DFT-PBEsol run on V3MnGa2C2 (P3m1, trigonal), H_i^×, 32-atom cell finished: density of electronic states g(E) within roughly 0.4 eV on either side of the Fermi level = 0.620 states/eV per atom, spin polarization around the Fermi energy = 5.77 %, highest spin magnetic moment among all atomic sites = 1.522 μ_B
SG4 run on Pd5In6 (C2/m), Au substituting for Pd (site 3 of 3), 1 in 15 finished: density of electronic states g(E) within roughly 0.4 eV on either side of the Fermi level = 0.337 states/eV per atom